| Compound | Space group | Method | Remark | Result | observed |
|---|---|---|---|---|---|
| MgCdZn2Se4 | I-4m2 | DFT (r2SCAN) | - | density ρ 5.929 g/cm³; avg. NN distance rNN 2.638 Å; lattice parameter along the a axis 5.490 Å; unit cell dimension c 10.84 Å; mean bond length between the Se site and its 6 nearest neighbours 2.735 Å | - |
| Pt3Pb3STe5 | Cm | DFT (r2SCAN) | - | density ρ 8.879 g/cm³; avg. NN distance rNN 2.708 Å; lattice parameter along the a axis 20.50 Å; b 3.998 Å; unit cell dimension c 8.892 Å; ∠(a, c) of the conventional cell 105.6 ° | - |
| Na2ZnTiTe4 | I-4 | hybrid DFT (HSE06) | - | density ρ 3.956 g/cm³; avg. NN distance rNN 2.738 Å; lattice parameter along the a axis 6.996 Å; unit cell dimension c 11.48 Å; mean bond length between the Ti site and its 4 nearest neighbours 2.598 Å | - |
| CsCl-type nickelous oxide | - | DFT (r2SCAN) | not the ground state | density ρ 7.151 g/cm³; avg. NN distance rNN 2.242 Å; lattice parameter along the a axis 2.589 Å; mean bond length between the Ni site and its 8 nearest neighbours 2.242 Å | NiO (bunsenite, Fm-3m): density 6.7 g/cm³ (synthetic) |